{"compound": "AlH(CH3)Br(ads) on Al3Sc(111) with Al/Sc termination", "method": "rev-vdW-DF2", "remark": "some starts fell apart, so it may be short-lived", "d_min(Al_ads-Al_surf) [Å]": 2.62, "d_min(Al–Sc), adsorbate Al to surface Sc [Å]": 2.90, "d_min(Br–Sc), adsorbate Br to surface Sc [Å]": 2.88, "d_min(H–Al), adsorbate H to surface Al [Å]": 1.82, "d_min(H–Sc), adsorbate H to surface Sc [Å]": 2.11, "Al–Br bond distance in the adsorbate [Å]": 2.43}